at 0 K, r2SCAN+rVV10 run on CdClNO3 (Pc) finished: maximum clamped Pockels coefficient r^S = 4.65 pm/V, maximum n³r (clamped) = 23.5 pm/V, clamped (n³r/ε)_max with ε along the field = 2.88 pm/V
r2SCAN+rVV10, from the optical spectrum run on AgTaNbS4 (silver tantalum niobium sulfide) (P3m1) finished: Drude plasma frequency = 2.44 eV